DFT results

- tetragonal GaMn3: TASK (remark: not the ground state) net magnetic moment 2.5 μB/atom; vs measured: saturation moment per atom 0.25 μB (tetragonal D0_22, approximate value)